[MACE-MPA-0 (machine-learned potential)] tetragonal MnIn (P4/mmm): atomic volume = 17.8 Å³/atom
[SCAN] Sc2AsSb (R-3m), +0.75% biaxial strain in the (10-10) plane: theoretical band-gap energy = 0.00 eV
[MACE-MPA-0 (machine-learned potential)] PdCuSn (P4/nmm): c44 = 11.75 GPa, Hill-averaged Poisson ratio = 0.415, polycrystalline P-wave velocity = 3.603 km s⁻¹, polycrystalline transverse sound velocity = 1.372 km s⁻¹, Debye temperature derived from elastic moduli = 179.6 K
[PET-OMat-S (machine-learned potential)] orthorhombic PtNiAg₂Al₆ (Amm2): softest optical mode frequency at q = 0 (negative if unstable) = -81.04 cm-1
[DFT-r2SCAN] orthorhombic Cs₃KRb₂Se₆ (Imm2) (remark: doubtful): directional harmonic mean hole mass ⟨1/m_h*⟩⁻¹ = 2.029 m_e
[SevenNet-0 (machine-learned potential)] ZrPd2Cu (I4/mmm): atomic volume = 16.0 Å³/atom
[TPSS] ScTiN (P-6m2), at 10 GPa (remark: doubtful: the average over energy may be far from the value at the Fermi level itself, and can even change the other way): electronic DOS in a window of about ±0.2 eV centered on the Fermi energy = 0.421 states/eV per atom
[evGW0@r2SCAN] orthorhombic Bi2Se3 (Pnma), -0.75% biaxial strain in the (001) plane: theoretical E_g^dir = 1.489 eV; vs lab value: unstrained Bi2Se3 (tetradymite type, R-3m): band gap = 0.28 eV
[DFT-HSE06] orthorhombic Rb₂TlAs (Amm2), on the lattice of Cs2TlAs: theoretical band-gap energy = 0.59 eV
[DFT-PBEsol] Ir3Pt2Al5 (P4/mmm): electronic DOS in a window of about ±0.2 eV centered on the Fermi energy = 0.248 states/eV per atom
[r2SCAN+rVV10] monoclinic Ni₆Ag₂SnPb₁₁ (Pm): electronic DOS in a window of about ±0.4 eV centered on the Fermi energy = 0.468 states/eV per atom
[LDA (VWN)] cubic SnPo (F4̄3m): electronic DOS in a window of about ±0.2 eV centered on the Fermi energy = 0.326 states/eV per atom, Fermi-surface average of v_F = 4.131 10⁵ m/s
[DFT-PBEsol] CeSn (Pm-3m) (remark: doubtful): electronic DOS in a window of about ±0.2 eV centered on the Fermi energy = 3.849 states/eV per atom, total-energy difference E − E_I41/amd = 72.40 meV per atom
[MACE-MPA-0 (machine-learned potential)] MgTaRuIr (F-43m): formation energy = -0.54 eV atom⁻¹
[r2SCAN+D3(BJ)] hexagonal ZnGa₂SiO₆ (P6̄m2), at 2 GPa: unit-cell parameter a = 3.121 Å, lattice parameter c = 12.04 Å, density ρ = 5.380 g/cm³, avg. NN distance r_NN = 1.806 Å, shortest bond length from Zn to its first coordination sphere = 1.802 Å, maximum distance from Zn to its first-shell neighbors = 1.802 Å
[SCAN+rVV10] trigonal ScTiPbN (P3̄m1): electronic DOS in a window of about ±0.2 eV centered on the Fermi energy = 0.452 states/eV per atom